DFT results

Formula  Space group  Method  Result
Fe1 Mn2 O6 Ta1  R3, no. 146  r2SCAN+U and HSE06  largest thickness-shear coupling k² 9.0 %; largest effective transverse piezoelectric coefficient of a clamped film 1.30 C/m²; highest piezoelectric harvester figure of merit 7.1 GPa
YAlO3  Pmc21  r²SCAN  largest thickness-shear coupling k² 15.8 %; largest effective transverse piezoelectric coefficient of a clamped film 2.14 C/m²; highest piezoelectric harvester figure of merit 27.4 GPa
Al1 Cu1 S1 Se1  Cc, no. 9  r²SCAN  largest thickness-shear coupling k² 0.4 %; largest effective transverse piezoelectric coefficient of a clamped film 0.11 C/m²; highest piezoelectric harvester figure of merit 0.2 GPa
H1 K3 O1 S4 W1  Pmn2_1, no. 31  r2SCAN+rVV10 and r2SCAN  largest thickness-shear coupling k² 1.2 %; largest effective transverse piezoelectric coefficient of a clamped film 0.11 C/m²; highest piezoelectric harvester figure of merit 0.24 GPa
Fe1 Ga2 O12 P3  C2, no. 5  r2SCAN+U and HSE06  largest thickness-shear coupling k² 3.9 %; largest effective transverse piezoelectric coefficient of a clamped film 0.28 C/m²; highest piezoelectric harvester figure of merit 1.5 GPa
B3 Ca4 Eu1 O10  Cm, no. 8  r2SCAN and HSE06  largest thickness-shear coupling k² 12.2 %; largest effective transverse piezoelectric coefficient of a clamped film 0.81 C/m²; highest piezoelectric harvester figure of merit 6.0 GPa
Fe1 S6 Ta2  Cm, no. 8  r2SCAN+rVV10 and r2SCAN  largest thickness-shear coupling k² 3.4 %; largest effective transverse piezoelectric coefficient of a clamped film 0.79 C/m²; highest piezoelectric harvester figure of merit 3.8 GPa
La4 O4 S2 Se1  Amm2, no. 38  r²SCAN  largest thickness-shear coupling k² 15.3 %; largest effective transverse piezoelectric coefficient of a clamped film 1.06 C/m²; highest piezoelectric harvester figure of merit 5.9 GPa
As1 Ga1 In1 P1  R3m, no. 160  r2SCAN+rVV10 and r2SCAN  largest thickness-shear coupling k² 0.4 %; largest effective transverse piezoelectric coefficient of a clamped film 0.17 C/m²; highest piezoelectric harvester figure of merit 0.24 GPa
B2 K3 Nb3 O12  P31m, no. 157  r²SCAN  largest thickness-shear coupling k² 25.7 %; largest effective transverse piezoelectric coefficient of a clamped film 2.29 C/m²; highest piezoelectric harvester figure of merit 17.0 GPa
ordered Ta1.8Nb0.2O5  I-4, no. 82  r²SCAN  largest thickness-shear coupling k² 0.1 %; largest effective transverse piezoelectric coefficient of a clamped film 0.16 C/m²; highest piezoelectric harvester figure of merit 0.08 GPa
Ag2 Ge1 Pb1 S4  Ama2, no. 40  r²SCAN  largest thickness-shear coupling k² 28.7 %; largest effective transverse piezoelectric coefficient of a clamped film 0.95 C/m²